Q: What does r²SCAN+U+rVV10 give for NaPb₂MnCl₈ in P2/m?
A: The barycentre of the filled part of the Cl 3p band referenced to the Fermi energy is -2.13 eV.

Task: estimate the r²SCAN+rVV10 result for CeAg₃Br₂Cl₆ in C2/m.
Answer: barycentre of the filled part of the Br 4p band referenced to the Fermi energy -2.12 eV, 3p-projected electron count per Cl site in the occupied bands 5.4 and barycentre of the filled part of the Cl 3p band referenced to the Fermi energy -2.88 eV

Q: What does r²SCAN+rVV10 give for Cs₂Yb₂AsP in P4mm?
A: The barycentre of the filled part of the As 4s band referenced to the Fermi energy is -10.61 eV, the 4p-projected electron count per As site in the occupied bands is 4.2, the barycentre of the filled part of the As 4p band referenced to the Fermi energy is -2.52 eV, the 3p-projected electron count per P site in the occupied bands is 4.2 and the barycentre of the filled part of the P 3p band referenced to the Fermi energy is -2.62 eV.

Task: estimate the r²SCAN result for HfZrCSe in P6₃mc.
Answer: barycentre of the filled part of the Se 4p band referenced to the Fermi energy -4.93 eV

Task: estimate the r²SCAN+rVV10 result for CaLa₂Te₃ in P3̄m1.
Answer: barycentre of the filled part of the Te 5p band referenced to the Fermi energy -3.94 eV

Q: What does r²SCAN give for HfTiCSb in P3̄m1?
A: The barycentre of the filled part of the Sb 5s band referenced to the Fermi energy is -10.03 eV, the 5p-projected electron count per Sb site in the occupied bands is 3.5 and the barycentre of the filled part of the Sb 5p band referenced to the Fermi energy is -3.70 eV.

Task: estimate the r²SCAN+rVV10 result for K2US3 in C2/m.
Answer: barycentre of the filled part of the S 3p band referenced to the Fermi energy -2.95 eV

Task: estimate the r²SCAN+rVV10 result for EuBi₂ in I4₁/amd.
Answer: barycentre of the filled part of the Bi 6p band referenced to the Fermi energy -2.57 eV

Q: What does r²SCAN+rVV10 give for Y₄Te₃Se in R3̄m?
A: The barycentre of the filled part of the Se 4p band referenced to the Fermi energy is -5.39 eV.

Q: What does r²SCAN+rVV10 give for La6SiP2Te3 in C2/m?
A: The barycentre of the filled part of the P 3p band referenced to the Fermi energy is -2.55 eV, the 5s-projected electron count per Te site in the occupied bands is 1.6, the barycentre of the filled part of the Te 5s band referenced to the Fermi energy is -11.73 eV, the 5p-projected electron count per Te site in the occupied bands is 4.4 and the barycentre of the filled part of the Te 5p band referenced to the Fermi energy is -3.45 eV.

Task: estimate the r²SCAN result for antiperovskite La₃AlC.
Answer: barycentre of the filled part of the C 2p band referenced to the Fermi energy -1.64 eV

Task: estimate the r²SCAN+rVV10 result for Cu₂SnTe₃ in Imm2.
Answer: barycentre of the filled part of the Te 5s band referenced to the Fermi energy -12.03 eV, 5p-projected electron count per Te site in the occupied bands 4.5 and barycentre of the filled part of the Te 5p band referenced to the Fermi energy -3.59 eV

Q: What does r²SCAN+rVV10 give for AgBi₂TeS₃ in R3̄m?
A: The barycentre of the filled part of the Te 5s band referenced to the Fermi energy is -10.56 eV, the 5p-projected electron count per Te site in the occupied bands is 4.3, the barycentre of the filled part of the Te 5p band referenced to the Fermi energy is -1.94 eV, the 3p-projected electron count per S site in the occupied bands is 4.7 and the barycentre of the filled part of the S 3p band referenced to the Fermi energy is -2.53 eV.

Q: What does r²SCAN+rVV10 give for La₄Bi₂AsSe in P2/m?
A: The barycentre of the filled part of the Bi 6p band referenced to the Fermi energy is -2.09 eV, the 4s-projected electron count per As site in the occupied bands is 1.5, the barycentre of the filled part of the As 4s band referenced to the Fermi energy is -10.47 eV, the 4p-projected electron count per As site in the occupied bands is 3.8, the barycentre of the filled part of the As 4p band referenced to the Fermi energy is -2.58 eV and the 4p-projected electron count per Se site in the occupied bands is 4.6.

Task: estimate the r²SCAN+rVV10 result for Y8Bi3Te4Se in R-3m.
Answer: barycentre of the filled part of the Te 5s band referenced to the Fermi energy -12.80 eV, 5p-projected electron count per Te site in the occupied bands 4.5, barycentre of the filled part of the Te 5p band referenced to the Fermi energy -4.48 eV, 4p-projected electron count per Se site in the occupied bands 4.6 and barycentre of the filled part of the Se 4p band referenced to the Fermi energy -5.16 eV

Task: estimate the r²SCAN+rVV10 result for La₃HfSb₅ in P6₃/mcm.
Answer: barycentre of the filled part of the Sb 5s band referenced to the Fermi energy -9.20 eV, 5p-projected electron count per Sb site in the occupied bands 3.5 and barycentre of the filled part of the Sb 5p band referenced to the Fermi energy -2.44 eV